Calculated properties

With PET-MAD-S 1.6 (machine-learned potential), we obtain for C2SiTi (Pmn21, #31) a lowest zone-center optical phonon frequency (negative if imaginary) of 198.2 cm⁻¹.

With HSE06+D3, we obtain for Sc2InGaS6 (Pm) a calculated band gap of 2.84 eV.